First-principles data

Within HSE06@PBE, a sheet of Cd3ZnBr8 (on the lattice of Cd3ZnCl8) is found to have a theoretical band gap of 4.66 eV. Within DFT-r2SCAN, orthorhombic Mo2WTaP4 in No. 25 ((001) in-plane biaxial strain of -1.6%) is found to have a theoretical band gap of 0.00 eV. diamond-cubic Ge in Fd-3m was studied in PBE0, where its theoretical band gap equals 0.71 eV. Experiment gives HfO2 (monoclinic, P21/c) a band gap of 5.8 eV. fluorite hafnium dioxide was studied in DFT-PBEsol, where its theoretical band gap equals 4.00 eV. In experiments on unstrained Sb2S3 (Pnma), the band gap is 1.7 eV (0 K). rhombohedral Sb2S3 (antimony(III) sulfide) in No. 166 ((0001) in-plane biaxial strain of +1%) was studied in HSE06@PBE, where its theoretical band gap equals 0.53 eV. As measured, GeS2 (phase not stated) has a band gap of 3.4 eV. tetragonal GeS2 (germanium(IV) sulfide) in No. 122 was studied in HSE06@PBE, where its theoretical band gap equals 3.59 eV. TaNbO5 in C2/m (C2/m order with 0% unlike pairs) was studied in DFT-r2SCAN, where its theoretical band gap equals 3.28 eV. Within DFT-HSE06, rhombohedral AlGa7P2As6 in No. 146 ((0001) in-plane biaxial strain of +2.4%) is found to have a theoretical band gap of 0.32 eV.